With rigid-ion Morse (force field), we obtain for high-temperature clinoenstatite (magnesium metasilicate) (space group C2/c) (-1% biaxial strain parallel to (010)) an energy relative to the unstrained cell of 1.550 meV/atom and a mean in-plane stress, positive in tension of -2.254 GPa.

With GFN1-xTB (tight binding), we obtain for α-tin (+1.6% uniaxial strain parallel to [001]) an energy relative to the unstrained cell of 0.941 meV/atom and a uniaxial stress, positive in tension of 0.556 GPa.

Calculations on rock-salt strontium sulfide (space group Fm-3m) (+3% strain along [001], no Poisson relaxation) with PET-MAD-S 1.6 (machine-learned potential) yield an energy relative to the unstrained cell of 8.193 meV/atom and a uniaxial stress, positive in tension of 2.962 GPa.

Calculations on orthorhombic Nb3HfN4 (space group Imm2) (+1% biaxial strain parallel to (100)) with PET-OMat-S (machine-learned potential) yield an energy relative to the unstrained cell of 4.035 meV/atom and a mean in-plane stress, positive in tension of 5.754 GPa.

With rev-vdW-DF2, we obtain for trigonal Mo4S5SeTe2 (space group P3m1) (biaxially strained by -4.5% in the (0001) plane, cell otherwise fixed) an energy relative to the unstrained cell of 66.90 meV/atom and a mean in-plane stress, positive in tension of -12.95 GPa.

Calculations on tetragonal Al12Hf3Sc (space group P4mm) (-3% strain along [001], no Poisson relaxation) with SevenNet-l3i5 (machine-learned potential) yield an energy relative to the unstrained cell of 7.141 meV/atom and a uniaxial stress, positive in tension of -4.491 GPa.

Calculations on sphalerite (zinc sulfide) (+0.5% biaxial strain parallel to (111)) with MS2 yield an energy relative to the unstrained cell of 0.302 meV/atom and a mean in-plane stress, positive in tension of 0.781 GPa.

With PBEsol, we obtain for trigonal ordered CdSe0.5Te0.5 (space group P3m1) (biaxially strained by +1.6% in the (0001) plane, cell otherwise fixed) an energy relative to the unstrained cell of 4.566 meV/atom and a mean in-plane stress, positive in tension of 1.567 GPa.

With HSE06, we obtain for tetragonal ordered Si0.25Ge0.75 (space group P-4m2) (-2% biaxial strain parallel to (001)) (remark: doubtful: it includes the strain energy of another functional's geometry) an energy relative to the unstrained cell of 14.15 meV/atom.

With PBE+D3(BJ), we obtain for tetragonal ZrGeTe (space group P4/nmm) (+1.2% uniaxial strain parallel to [001]) an energy relative to the unstrained cell of 0.446 meV/atom and a uniaxial stress, positive in tension of 0.680 GPa.

Calculations on an ultrathin sheet of NbSSe (in-plane εxx = εyy = +3%) with PET-OMat-S (machine-learned potential) yield an energy relative to the unstrained cell of 20.63 meV/atom and a mean in-plane stress, positive in tension of 3.132 N/m.

With MACE-MPA-0 (machine-learned potential), we obtain for ScTaV2Re2 (space group Imm2) (+2.25% shear strain between [001] and [010]) an energy relative to the unstrained cell of 1.790 meV/atom and a shear stress of 1.558 GPa.

Calculations on a sheet of AgInI2 (+1.6% uniaxial strain along a shortest lattice vector) with LDA yield an energy relative to the unstrained cell of 0.601 meV/atom and a uniaxial stress, positive in tension of 0.264 N/m.

With EAM (force field), we obtain for trigonal Pb2AlCo2 (space group P-3m1) (+2% biaxial strain parallel to (0001)) an energy relative to the unstrained cell of 3.550 meV/atom and a mean in-plane stress, positive in tension of 1.306 GPa.

With PET-MAD-S 1.6 (machine-learned potential), we obtain for cubic barium chloride (space group Fm-3m) (+0.75% uniaxial strain parallel to [001]) an energy relative to the unstrained cell of 0.264 meV/atom and a uniaxial stress, positive in tension of 0.326 GPa.

With rigid-ion Morse (force field), we obtain for orthorhombic perovskite scandium aluminate (-3% uniaxial strain parallel to [001]) an energy relative to the unstrained cell of 9.167 meV/atom and a uniaxial stress, positive in tension of -10.10 GPa.

Calculations on trigonal Be2HgCdS4 (space group P3m1) (+1.5% strain along [0001], no Poisson relaxation) with PBEsol yield an energy relative to the unstrained cell of 2.265 meV/atom and a uniaxial stress, positive in tension of 2.494 GPa.

Calculations on orthorhombic sodium nitrite (space group Imm2) (+2% uniaxial strain parallel to [010]) with PBE+D3 yield an energy relative to the unstrained cell of 0.772 meV/atom and a uniaxial stress, positive in tension of 1.041 GPa.

With PBEsol, we obtain for orthorhombic potassium trisulfide (space group Cmc21) (+3% biaxial strain parallel to (001)) an energy relative to the unstrained cell of 5.639 meV/atom and a mean in-plane stress, positive in tension of 1.094 GPa.

Calculations on Ta2AsP (space group Imm2) (+3% uniaxial strain along [010]) with r2SCAN yield an energy relative to the unstrained cell of 10.21 meV/atom and a uniaxial stress, positive in tension of 6.701 GPa.

With PET-OMAD-S (machine-learned potential), we obtain for fluorite-type nickel disilicide (-1% uniaxial strain parallel to [001]) an energy relative to the unstrained cell of 0.491 meV/atom and a uniaxial stress, positive in tension of -1.228 GPa.

With PBEsol, we obtain for rhombohedral AlInZn3O6 (space group R3m) (-2.4% uniaxial strain parallel to [1-100]) an energy relative to the unstrained cell of 3.174 meV/atom and a uniaxial stress, positive in tension of -3.470 GPa.

Calculations on trigonal Si6GeSn5 (space group P3m1) (-2% biaxial strain parallel to (0001)) with PBE yield an energy relative to the unstrained cell of 10.04 meV/atom and a mean in-plane stress, positive in tension of -3.036 GPa.

With PET-MAD-S 1.6 (machine-learned potential), we obtain for WMo3N4 (space group P63mc) (-2% biaxial strain in the (0001) plane) an energy relative to the unstrained cell of 12.07 meV/atom and a mean in-plane stress, positive in tension of -10.12 GPa.